Calculated properties

At the DFT (r2SCAN) level, diffusion of interstitial N in Ti2AlC [P63/mmc, hexagonal] (highest TS for 2D diffusion in the (001) plane, N coordination: 1 Al + 2 Ti) shows a lower vibrational energy ħω of N perpendicular to the migration path (host atoms fixed) of 52 meV and a ħω of N (stiffer of two modes perpendicular to the path, fixed host) of 92 meV.